At the ωB97M-V//r2SCAN+rVV10 level, the reaction AsH3 → AsH2* + H* (opening one of the surface's Si-Si bonds) on (110) face of silicon in which every outermost atom carries one hydrogen atom (1.25 nm² of surface per supercell) (remark: r2SCAN+rVV10 missed its lab check on barriers) shows an activation barrier (from the adsorbed state) of 2.29 eV and a transition-state energy (relative to the separated reactants) of 2.10 eV.
At the HSE06-D3(BJ)//r2SCAN+rVV10 level, the etch step (*O)SiF3 + H2O(g) → *OH + SiF3(OH)(g) (H2O breaking the last Si-O back bond; once the site has reacted with 2 HF) on α-cristobalite SiO₂(101) with a surface F concentration of 4.9 × 10¹⁴ atoms/cm² (simulation box with 1.63 nm² in-plane area) (remark: r2SCAN+rVV10 missed its lab check on barriers) shows an activation barrier (from the adsorbed state) of 1.36 eV, a transition-state energy (relative to the separated reactants) of 0.86 eV and a reverse barrier (from the adsorbed products) of 1.22 eV.
According to HSE06-D3(BJ)//r2SCAN+rVV10 with a ωB97M-V cluster correction, the etch step (*Ge)2GeF2 + HF(g) → (*Ge)GeF3 + *GeH (HF breaking the Ge-Ge back bond; once the site has reacted with 1 HF) on Ge(111), with one H on each top Ge atom (1.25 nm² cell) (remark: r2SCAN+rVV10 missed its lab check on barriers) has an activation barrier (from the adsorbed state) of 1.95 eV, a transition-state energy (relative to the separated reactants) of 1.55 eV and a reverse barrier of 1.64 eV.
According to RPBE//r2SCAN+rVV10, the reaction HfCl4 → HfCl3* + Cl* on pristine Cu(100) (1.01 nm² of surface per supercell) (remark: r2SCAN+rVV10 missed its lab check on barriers) has an activation barrier (from the adsorbed state) of 0.17 eV and a transition-state energy (relative to the separated reactants) of 0.70 eV.